DFT results

When monoclinic LaSc3O6 (P2_1/c) (NM calculation) is calculated with r2SCAN+rVV10, the mean atomic volume is 12.8 Å3/atom. When monoclinic NaLiTi2H2F12 (C2/c) is calculated with r²SCAN, the calculated density is 2.63 g/cm^3, the E_compound − E_competing phases is -6 meV/atom and the E_coh is 4.65 eV/atom.